Simulation summary

When the fluorine–lutetium complex (F_O–Lu_Hf) in monoclinic hafnium(IV) oxide in P21/c (charge -1, spin 1/2, on the O site with 3 Hf at a mean 2.08 Å, about C1 symmetry, nucleus: Hf with 7 O at 2.05 to 2.24 Å, 3.38 Å from the atom with the most spin) is calculated with DD-PBE0 on HSE06 geometries, the spin density integrated over the atom's Voronoi cell is 0.030 electrons.

We ran r2SCAN on HSE06 geometries on the boron–sulfur complex (B_C–S_C) in 4H-carborundum (4H polytype, charge 0, spin 1/2, on the hexagonal site of C and the quasi-cubic site of C, about C1 symmetry, nucleus: C with 4 Si at 1.84 to 1.89 Å, 1.84 Å from the atom with the most spin) (remark: probably depends on the cell's size) and found that its spin density integrated over the atom's Voronoi cell is 0.027 electrons.